{"formula": "tetragonal Ba4Zr3S10", "sg": "I4/mmm", "xc": "GW (G₀W₀@r²SCAN)", "theoretical band gap Eg [eV]": 1.5}
{"formula": "Nd2(C2O4)(HPO3)2·4H2O", "sg": "P-1", "xc": "r2SCAN meta-GGA", "remark": "4f levels left out", "rate of change of the band gap with pressure [meV/GPa]": 10.8, "theoretical V(dE_g/dV) [eV]": -0.35, "theoretical dE_g^dir/d ln V [eV]": 0.26, "incompressibility K [GPa]": 32.5}
{"formula": "monoclinic LiBrO3", "sg": "P21", "xc": "r²SCAN+rVV10 shifted to the HSE06 gap", "direct optical absorption onset E_onset at 1 μm⁻¹ [eV]": 6.60, "theoretical offset of the absorption onset above the band gap [eV]": 0.15, "direct optical absorption onset E_onset at 10 μm⁻¹ [eV]": 6.66, "optical absorption coefficient for vertical transitions at a wavelength of 589 nm [per μm]": 0.00, "ideal solar conversion efficiency of a 0.5 micron thick PV cell without phonon-assisted absorption [%]": 0.0}
{"formula": "orthorhombic BaCrSe3", "sg": "C2221", "xc": "r²SCAN+rVV10", "5p orbital population per Ba atom (occupied states)": 6.0, "band center ε_5p − EF of occupied Ba states [eV]": -12.94, "3d orbital population per Cr atom (occupied states)": 4.8, "band center ε_3d − EF of occupied Cr states [eV]": -2.08, "4p orbital population per Se atom (occupied states)": 4.8, "band center ε_4p − EF of occupied Se states [eV]": -2.44}
{"formula": "trigonal Ti8Ge2C3N3", "sg": "P-3m1", "xc": "r2SCAN meta-GGA", "formation enthalpy [eV per atom]": -1.3}
{"formula": "trigonal SrMn2Cl6", "sg": "P-31m", "xc": "r²SCAN+U+rVV10", "3d orbital population per Mn atom (occupied states)": 5.2, "mean energy of the filled manganese 3d states measured from the valence band edge [eV]": -2.71, "3p orbital population per Cl atom (occupied states)": 5.7, "mean energy of the filled chlorine 3p states measured from the valence band edge [eV]": -2.35}
{"formula": "monoclinic BaCu3Si2", "sg": "C2/m", "xc": "r2SCAN meta-GGA", "real part of the dielectric constant at a wavelength of 633 nm": -2.5, "ε2 at 633 nm": 13}
{"formula": "monoclinic IrSbS", "sg": "P21/c", "xc": "r2SCAN meta-GGA", "elastic tensor component C46 [GPa]": -21.0}